Calculated properties

Formula, Space group, System, Functional, Result
ordered Mg0.5Zn0.5Te, P3m1, -, DFT (r2SCAN), powder d 18.0 pm/V; largest d with pump and harmonic polarised alike 25.3 pm/V; Miller ratio 0.122 pm/V
KO2Sb, C2/c, at 300 K, DFT (r2SCAN), median speed (heat carriers along the worst direction) 1.3 km/s; median lifetime (heat carriers along the worst direction) 8.0 ps